DFT results

| Formula | Space group | Theory | Remark | Incompressibility [GPa] |
|---|---|---|---|---|
| trigonal Ir2BiO6 | P-31m | SevenNet-0 (machine-learned potential) | not the ground state | 110 |